Computed values

germanium(IV) sulfide (#137) by r²SCAN+D4 => calculated energy gap of a single layer in vacuum 1.90 eV